- Hf2PdAl8 (space group P4/mmm): r2SCAN mean Bader charge (Hf) 0.77 e, mean Bader charge (Pd) -3.67 e, mean Bader charge (Al) 0.27 e